Within r²SCAN+rVV10, a surface Ti atom (bonded to 8 Si, and to Cl of the adsorbate; 0.1 Å above the adsorbate-free surface's top heavy atom; one of 2 alike) beside reacted PCl3 (split into P (on Si and Ti) and 3 × Cl (on Ti)) on clean (001) face of TiSi2 in the C54 structure (coverage 0.64 × 10¹⁴ cm⁻²) (remark: the thin slab distorts; the surface is metastable, as it has a lower form; other products may be lower) is found to have a min. Ti-Si bond distance of 2.61 angstrom, a distance from Ti to its farthest bonded Si neighbor of 2.95 angstrom and a Ti(surface)-Cl(adsorbate) bond distance of 2.25 angstrom.